First-principles data

r2SCAN+rVV10 gives C₆H₅N₂O₆Rb [P2₁/c] a first-neighbor distance r(O–H) of 0.97 angstrom, a first-neighbor distance r(C–H) of 1.08 angstrom, a first-neighbor distance r(O–N) of 1.23 angstrom, a first-neighbor distance r(C–O) of 1.26 angstrom, a NN C–C separation of 1.36 angstrom and a first-neighbor distance r(Rb–O) of 2.91 angstrom.
r²SCAN gives HoOs2 [P63/mmc] an unscreened Drude ħω_p of 4.05 eV, a smallest eigenvalue of the unscreened plasma frequency tensor of 3.75 eV, a ħω of the lowest plasmon of 8.81 eV, a −ε1/ε2 at 633 nm of 0.05, a solar absorptivity of the opaque material of 37 % and a daylight transmittance of a 10 nm film of 15 %.
r²SCAN predicts that Au₂Mn₂Pd₃ [C2/m] has a bulk resistivity times mean free path along the axis where the product is largest of 21.6 ×10⁻¹⁶ Ω m².
r²SCAN predicts that CuGe₈Y₄ [Pmm2] has a heat of formation of -0.6 eV per atom.